Simulation summary

At the optPBE-vdW level, Fe3Ni2Pd3 (Cmmm) (remark: doubtful: it includes the strain energy of another functional's geometry) shows an alloy formation enthalpy from the Cmmm parent compounds Fe3Pd5 and Fe3Ni5 of 27.16 meV/atom.